| crystal | symmetry | case | theory | remark | result |
|---|---|---|---|---|---|
| ZrMo$_{2}$O$_{8}$(110) surface | C2/c | - | HSE06, as a correction to r2SCAN+rVV10 | - | ionization energy (HSE06) 10.66 eV; EA (HSE06) 6.28 eV |
| Ga2SiTe | I-42d | - | HSE06 hybrid DFT | - | calculated minimum direct band gap 1.56 eV; bandgap calculated with spin–orbit coupling (SOC) 1.29 eV |
| MgIn2SnN4 | I-4 | - | r2SCAN meta-GGA | - | ΔH$_{f}$ -0.28 eV per atom |
| α-Al2O3 | R-3c | interstitial Ca | r2SCAN meta-GGA | with the framework broken | interstitial calcium binding energy -10.53 eV |
| Ruddlesden-Popper Sr$_{3}$Fe$_{2}$O$_{6}$ | - | start: r²SCAN | spin-polarised G0W0 from r2SCAN | - | energy of the lowest unoccupied d state above the CBM (G0W0 from r2SCAN) 0.00 eV |
| alpha-Na$_{2}$CO$_{3}$(10$\bar{1}$1) surface | - | - | r2SCAN+rVV10 | - | ionization energy 4.78 eV |
| Sc$_{4}$CNS$_{2}$ | P2/m | face: (1 0 -1) | r2SCAN+rVV10 | - | minimum surface energy among terminations of the (10$\bar{1}$) plane 1.20 J/m²; work function Φ of the (10$\bar{1}$) surface (lowest-energy termination) 2.65 eV |
| Cs12SrHg11Sb12Se36 | Cm | (11-1) surface | r2SCAN meta-GGA | - | surface energy γ 0.14 J/m² |